Computed values

According to r²SCAN, Cu2O24P6TeTi3 (space group R3) (-3% isotropic strain within the (0001) plane) has an E_strained − E_unstrained of 10.35 meV atom⁻¹ and an average in-plane stress (tensile positive) of -3.775 GPa.
According to GGA-PBEsol, Ag2TaSbO6 (space group R-3) has a reciprocal of the direction-averaged inverse hole effective mass of 2.028 mₑ.
According to PET-OMat-S (machine-learned potential), AgV2Sb3 (space group P-4m2) has an elastic stiffness constant C44 of 43.05 GPa.
According to HSE06@PBE, Mg3CdN2I2 (space group Cmm2) (+2.4% uniaxial strain along [010], other dimensions held) (remark: doubtful: the step to a band edge, which was taken from another method's bands, may not hold here) has a calculated Eg^dir of 1.658 eV.
At the SevenNet-0 (machine-learned potential) level, Cs2Pb2Br3Cl3 (space group R-3m) (+1% biaxial strain in the (0001) plane) shows a volume of 40.9 Å3/atom.
At the SevenNet-0 (machine-learned potential) level, O9Pb3Ru2Sn (space group P4/mmm) (+0.5% isotropic strain within the (110) plane) shows an E_strained − E_unstrained of 0.431 meV atom⁻¹ and an average in-plane stress (tensile positive) of 1.042 GPa.
At the SCAN level, Cr5N6Ta (space group P-6m2) shows a calculated Eg of 0.00 eV.
According to GGA-PBEsol, NaAgO (space group I4/mmm) has a reciprocal of the direction-averaged inverse hole effective mass of 3.374 mₑ.